DFT results

formula  case  theory  remark  solute segregation energy, referenced to a substitutional site in bulk CuAl₂ (negative values favour segregation) [eV]
chlorine substituting for aluminum at the metastable Σ5 (310)[001] symmetric tilt GB in θ-CuAl$_2$  substituting for Al 1.7 Å from the boundary plane, one solute atom per 0.91 nm²  DFT-r2SCAN  not checked against measurements; a lower structure may exist; the solute relaxes over 1 Å off that site  -0.80